formula & space group & theory & result \\
\hline
C13H14N2O3S & P-1 & r²SCAN+rVV10 & electron occupation of the 2p subshell per carbon atom 2.6; centroid of the occupied C 2p PDOS (E$_{VBM}$ = 0) -5.26 eV; electron occupation of the 1s subshell per hydrogen atom 0.6; centroid of the occupied H 1s PDOS (E$_{VBM}$ = 0) -5.96 eV; electron occupation of the 2p subshell per oxygen atom 4.5; centroid of the occupied O 2p PDOS (E$_{VBM}$ = 0) -4.59 eV \\
Na2YWO4(PO4) & Ibca & DFT-r2SCAN & electron occupation of the 4d subshell per yttrium atom 1.1; centroid of the occupied Y 4d PDOS (E$_{VBM}$ = 0) -2.87 eV; electron occupation of the 5d subshell per tungsten atom 3.2; centroid of the occupied W 5d PDOS (E$_{VBM}$ = 0) -3.16 eV; electron occupation of the 3p subshell per phosphorus atom 1.0; centroid of the occupied P 3p PDOS (E$_{VBM}$ = 0) -4.63 eV \\